Computed values

PBEsol gives a (11$\bar{2}$0)-cut slab of Rb$_4$BeP$_2$ (~9 Å thick, indexed on the ordered crystal's axes, outermost Be replaced by Cd) an electron affinity of 2.37 eV. PBEsol gives a (11$\bar{2}$0)-cut slab of NbPtCu (thickness of about 9 Å, with substitution of the outermost Cu by Li) a density of states within about 0.2 eV of the Fermi level of 0.990 states/eV per atom.